r2SCAN+D3(BJ) predicts that trigonal Hf2S4Se6Sn3 in No. 156 has an E_f of -0.97 eV/atom.

WC predicts that tetragonal Mg4P2RbSb in No. 123 (remark: doubtful: it includes the strain energy of another functional's geometry) has an E_f of -0.56 eV/atom.